| Compound | System | Theory | Remark | Result |
|---|---|---|---|---|
| gaseous GaBr3 | name: gallium tribromide | B2GP-PLYP-D3(BJ)//ωB97X-D3(BJ) | - | vertical ionisation energy (VIE) 10.93 eV |
| gaseous Se(OH)2 | name: dihydroxoselenium | r2SCAN-D4//ωB97X-D3(BJ) | not checked against measurements | vertical ionisation energy (VIE) 9.00 eV; adiabatic ionization potential 8.62 eV; adiabatic electron affinity 0.86 eV; vertical detachment energy (VDE) of the anion 2.47 eV |
| gaseous Bi(SH)3 | name: tris(sulfanyl)bismuth | r2SCAN-D4//ωB97X-D3(BJ) | not checked against measurements | vertical ionisation energy (VIE) 8.68 eV; adiabatic ionization potential 8.33 eV; vertical electron affinity EA_v 0.86 eV; adiabatic electron affinity 1.58 eV; vertical detachment energy (VDE) of the anion 2.75 eV |
| gaseous InH3(NHMe2) | name: (dimethylamine)trihydridoindium | ωB97M-V//ωB97X-D3(BJ) | not checked against measurements | vertical ionisation energy (VIE) 9.57 eV; IE_ad (cation made up of loosely associated fragments) 7.51 eV |
| gaseous AlH2(CF3) | name: dihydrido(trifluoromethyl)aluminium | ωB97M-V//ωB97X-D3(BJ) | - | vertical ionisation energy (VIE) 11.38 eV |
| gaseous Nb(NtBu)Cl | name: (tert-butylimido)chloroniobium | PBE0-D3(BJ)//ωB97X-D3(BJ) | not checked against measurements | vertical ionisation energy (VIE) 7.01 eV; adiabatic ionization potential 6.80 eV; vertical electron affinity EA_v 0.94 eV |
| gaseous ZrCpCl3 | name: trichloro(cyclopentadienyl)zirconium | B2GP-PLYP-D3(BJ)//ωB97X-D3(BJ) | not checked against measurements | vertical ionisation energy (VIE) 9.79 eV; adiabatic ionization potential 9.34 eV; vertical electron affinity EA_v 0.48 eV; adiabatic electron affinity 1.00 eV; vertical detachment energy (VDE) of the anion 1.39 eV |
| gaseous SiCl(NH2) | name: amidochlorosilicon | ωB97M-V//ωB97X-D3(BJ) | not checked against measurements | vertical ionisation energy (VIE) 9.53 eV; adiabatic ionization potential 9.01 eV; adiabatic electron affinity 0.07 eV; vertical detachment energy (VDE) of the anion 0.96 eV |
| gaseous MoF2Cl4 | name: tetrachlorodifluoromolybdenum | PBE0-D3(BJ)//ωB97X-D3(BJ) | not checked against measurements | vertical ionisation energy (VIE) 11.03 eV; adiabatic ionization potential 10.21 eV; vertical electron affinity EA_v 4.57 eV; adiabatic electron affinity 4.82 eV; vertical detachment energy (VDE) of the anion 4.96 eV |
| gaseous Al(allyl) | name: (allyl)aluminium | ωB97M-V//ωB97X-D3(BJ) | not checked against measurements | vertical ionisation energy (VIE) 8.16 eV; ionization energy (adiabatic, cation rearranged) 7.52 eV |
| gaseous SiH3(NEtMe) | name: (ethylmethylamino)silane | PBE0-D3(BJ)//ωB97X-D3(BJ) | not checked against measurements | vertical ionisation energy (VIE) 8.22 eV; adiabatic ionization potential 7.81 eV |
| gaseous OsS | name: osmium monosulfide | ωB97M-V//ωB97X-D3(BJ) | not checked against measurements | vertical ionisation energy (VIE) 8.49 eV |
| gaseous GaMe3(OMe2) | name: (dimethyl ether)trimethylgallium | B2GP-PLYP-D3(BJ)//ωB97X-D3(BJ) | not checked against measurements | vertical ionisation energy (VIE) 8.83 eV; adiabatic ionization potential 7.69 eV |
| gaseous GeMeCl | name: chloro(methyl)germanium | B2GP-PLYP-D3(BJ)//ωB97X-D3(BJ) | not checked against measurements | vertical ionisation energy (VIE) 9.09 eV; adiabatic ionization potential 8.74 eV; vertical electron affinity EA_v 0.79 eV; adiabatic electron affinity 0.98 eV; vertical detachment energy (VDE) of the anion 1.12 eV |
| gaseous TaMeCl2 | name: dichloro(methyl)tantalum | B2GP-PLYP-D3(BJ)//ωB97X-D3(BJ) | not checked against measurements; a ground state's spin is unsure | vertical ionisation energy (VIE) 7.39 eV; adiabatic ionization potential 7.06 eV; vertical electron affinity EA_v 1.03 eV; adiabatic electron affinity 1.12 eV; vertical detachment energy (VDE) of the anion 1.32 eV |
| gaseous GaMePh | name: methyl(phenyl)gallium | r2SCAN-D4//ωB97X-D3(BJ) | not checked against measurements | vertical ionisation energy (VIE) 6.99 eV; adiabatic ionization potential 5.88 eV; vertical electron affinity EA_v 0.70 eV; adiabatic electron affinity 1.17 eV; vertical detachment energy (VDE) of the anion 1.52 eV |
| gaseous Pt(acac) | name: (acetylacetonato)platinum | PBE0-D3(BJ)//ωB97X-D3(BJ) | not checked against measurements | vertical ionisation energy (VIE) 7.36 eV; adiabatic ionization potential 6.93 eV; vertical electron affinity EA_v 0.90 eV; adiabatic electron affinity 1.15 eV; vertical detachment energy (VDE) of the anion 1.57 eV |
| gaseous SeOCl | name: chlorooxoselenium | B2GP-PLYP-D3(BJ)//ωB97X-D3(BJ) | not checked against measurements | vertical ionisation energy (VIE) 9.48 eV; adiabatic ionization potential 9.42 eV; vertical electron affinity EA_v 1.77 eV |
| gaseous SiH3CH2SiH2Me | name: 1,3-disilabutane | ωB97M-V//ωB97X-D3(BJ) | - | vertical ionisation energy (VIE) 10.69 eV; adiabatic ionization potential 9.62 eV |
| gaseous SiF | name: fluorosilylidyne radical | ωB97M-V//ωB97X-D3(BJ) | not checked against measurements | vertical ionisation energy (VIE) 7.26 eV; vertical electron affinity EA_v 0.67 eV; vertical detachment energy (VDE) of the anion 0.81 eV |
| gaseous MoFCl3 | name: trichlorofluoromolybdenum | B2GP-PLYP-D3(BJ)//ωB97X-D3(BJ) | not checked against measurements | vertical ionisation energy (VIE) 8.93 eV; adiabatic ionization potential 8.80 eV; vertical electron affinity EA_v 1.63 eV; adiabatic electron affinity 2.55 eV; vertical detachment energy (VDE) of the anion 3.49 eV |
| gaseous SiPhF2 | name: difluoro(phenyl)silicon | r2SCAN-D4//ωB97X-D3(BJ) | not checked against measurements | vertical ionisation energy (VIE) 8.29 eV; adiabatic ionization potential 7.15 eV; vertical electron affinity EA_v 1.08 eV; adiabatic electron affinity 1.65 eV; vertical detachment energy (VDE) of the anion 2.34 eV |
| gaseous Hf(tBu)Cl3 | name: (tert-butyl)trichlorohafnium | B2GP-PLYP-D3(BJ)//ωB97X-D3(BJ) | not checked against measurements | vertical ionisation energy (VIE) 8.96 eV; adiabatic ionization potential 8.20 eV; vertical electron affinity EA_v 0.05 eV; adiabatic electron affinity 0.66 eV; vertical detachment energy (VDE) of the anion 1.67 eV |
| gaseous ReO2(OH) | name: hydroxodioxorhenium | PBE0-D3(BJ)//ωB97X-D3(BJ) | not checked against measurements | vertical ionisation energy (VIE) 9.59 eV; adiabatic ionization potential 9.38 eV; vertical electron affinity EA_v 1.24 eV; adiabatic electron affinity 1.82 eV; vertical detachment energy (VDE) of the anion 2.38 eV |